{"formula": "neutral Mn atom interacting with a second neutral Mn atom in vacuum", "case": "vs. Ecm, classical scattering on the repulsive part of V(r), lowest state found", "xc": "scalar-relativistic PBE0", "remark": "not checked against measurements", "transport cross section at 100 eV [Å²]": 2.81, "transport cross section at 300 eV [Å²]": 1.78, "transport cross section at 1000 eV [Å²]": 0.992, "transport cross section at 3000 eV [Å²]": 0.520}
{"formula": "Al3Sc", "sg": "#221", "case": "Mn(Sc) center", "xc": "r2SCAN + defect scattering theory", "remark": "not checked against measurements", "residual resistivity per atomic percent in the dilute limit [μΩ cm per at.%]": 12.7}
{"formula": "vertical heterostructure of one MoSe2 monolayer on one polar α-In2Se3-type In2S3 monolayer", "case": "(2×2)/(√3×√3)R30° supercell, polar layer strained to match, polarization pointing toward MoSe2 on its tetrahedral side", "xc": "HSE06 on r2SCAN+rVV10 geometries", "remark": "not checked against measurements", "calculated bandgap energy [eV]": 1.93}
{"formula": "noncentrosymmetric orthorhombic Pca2₁ polymorph of ZrO2", "case": "(011) film, equibiaxial strain -1%, single domain, long axis labelled 1, polarization axis labelled 3 with its sense taken from the fluorite parent", "xc": "r²SCAN", "remark": "not checked against measurements", "piezoelectric coefficient e33 [C/m2]": -1.47, "piezoelectric coefficient e31 [C/m2]": -1.49, "piezoelectric coefficient e32 [C/m2]": -1.76, "piezoelectric coefficient e15 [C/m2]": -0.19, "piezoelectric coefficient e24 [C/m2]": 0.79}
{"formula": "Cl_O in the TaN(001)/a-SiO2/TaN(001) stack with 4.0 excess O per nm²", "case": "at interface 1, 2.5 Å away from the last atomic plane of the electrode, bonded to 1×Si and 1×Ta, 8.0×10¹³ cm⁻²", "xc": "HSE06", "remark": "one site in one model; only its sign was checked against measurements", "electron injection barrier shift (positive = EWF increase) [eV]": -0.43}
{"formula": "Hf", "sg": "#194", "case": "H(i) center, a further low-energy defect structure, 6 Hf adjacent to the H atom, which lies 2.23 Å from the closest ideal Hf site", "xc": "r²SCAN", "lowest of the three local vibrational mode energies of H (host atoms fixed) [meV]": 92, "H vibrational energy ħω (middle of three modes, frozen host lattice) [meV]": 92, "energy of the highest of the three local vibrational modes of H in a frozen host lattice [meV]": 107}
{"formula": "the gas-phase dissociation RuF3(NH2) → RuF3 + NH2", "xc": "CCSD(T)//ωB97X-D3(BJ)", "remark": "not checked against measurements; a ground state's spin is unsure", "bond strength (BDE, 0 K) [eV]": 2.50}
{"formula": "amorphous SiO2", "case": "one H2 molecule, at one cell's bottleneck, in a ring of 6 Si and 6 O atoms, centred 2.3 Å from the nearest atom of the undisturbed glass, closest contact H to O 2.42 Å", "xc": "rev-vdW-DF2 on r2SCAN+rVV10 geometries", "remark": "not checked against measurements; a learned potential made the glass", "bottleneck energy of the easiest permeation path through the glass, relative to the permeant in vacuum [eV]": 0.31, "percolation barrier for diffusion through the glass, measured from the deepest site [eV]": 0.45}
{"formula": "Co-doped Ru(0001) (one substitutional dopant, site 2.1 Å below the surface)", "xc": "rev-vdW-DF2", "remark": "this method missed its lab check on pure metals; its moment differs between functionals, so its structure may too; reference state: a lower magnetic state may have been missed", "energy change on moving the impurity to this site from an equivalent site 4.2 Å below the surface [eV]": 0.05}
{"formula": "the reaction SiH3SiH* → SiH3* + SiH* on Si-terminated Mo5Si3(110)", "xc": "optB88-vdW//rev-vdW-DF2", "remark": "not checked against measurements", "ΔrE for separately adsorbed species [eV]": -0.65}
{"formula": "bare (110) face of tungsten", "case": "(diethylamino)trimethylsilane adsorbed, A = 1.13 nm² per cell", "xc": "transition-state theory on optB88-vdW//r2SCAN+rVV10", "remark": "not checked against measurements", "molecular desorption activation energy from the local Arrhenius slope at 250 °C [eV]": 0.93, "log10 of the molecular desorption rate constant in s⁻¹ at 150 °C": 7.9, "log10 of the molecular desorption rate constant in s⁻¹ at 250 °C": 10.0, "log10 of the molecular desorption rate constant in s⁻¹ at 350 °C": 11.5, "log10 of the molecular desorption rate constant in s⁻¹ at 450 °C": 12.5}
{"formula": "gas-phase reaction Ag(hfac)(NCMe) → Ag(hfac) + MeCN", "case": "NCMe: acetonitrile, hfac: hexafluoroacetylacetonato", "xc": "a collision-limit estimate on ωB97M(2)//PBE0-D3(BJ)", "remark": "not checked against measurements", "upper limit of log10 k∞ (k∞ in s⁻¹) at 200 °C": 5.5, "upper limit of log10 k∞ (k∞ in s⁻¹) at 300 °C": 7.4, "upper limit of log10 k∞ (k∞ in s⁻¹) at 400 °C": 8.8}
{"formula": "amorphous In-Zn oxide (In:Zn = 1:5)", "case": "In atom (with a share of the trapped electrons; neighbours O at 2.19, 2.22, 2.26 and 2.26 Å; nearest metal Zn at 2.78 Å; 1.53 Å from the defect) at an O vacancy (charge 0; the missing O was bonded to 3 In and 2 Zn; nearest metals In at 1.5 Å, Zn at 2.2 Å, Zn at 2.3 Å, In at 2.6 Å and In at 2.6 Å)", "xc": "r²SCAN", "remark": "a learned potential made the glass", "number of s electrons gained within the atom's sphere on introducing the defect": 0.16}
{"formula": "GaSb", "case": "O(i) center", "xc": "DD-RSH-CAM", "closest oxygen–gallium distance, charge state 0 [angstrom]": 1.80, "closest oxygen–gallium distance, charge state -2 [angstrom]": 1.94}
{"formula": "surface reaction Ni(acac)2(ads) → Ni(CH3C(O)CHC(CH2)O)(acac)(ads) + H(ads) on Ni(111)", "case": "acac: acetylacetonate", "xc": "harmonic transition-state theory on r2SCAN+rVV10//rev-vdW-DF2", "remark": "the same calculation in rev-vdW-DF2 missed its lab check on barriers; its magnetic state may differ from rev-vdW-DF2's", "lg(k_fwd/s⁻¹) at 200 °C": 13.0, "lg(k_fwd/s⁻¹) at 300 °C": 13.1, "lg(k_fwd/s⁻¹) at 400 °C": 13.1, "log10 of the site-normalized backward rate constant in s⁻¹ at unit coverages, 300 °C": 6.3}
{"formula": "HF* → F* + H* on F-precovered Mo(110) (7.1 F atoms/nm²)", "case": "in-plane cell area 1.12 nm²", "xc": "optB88-vdW//rev-vdW-DF2", "remark": "the same calculation in rev-vdW-DF2 missed its lab check on clean surfaces' barriers; any barrier to entering the layer is left out", "ETS − E(gas-phase reactant) [eV]": 0.21}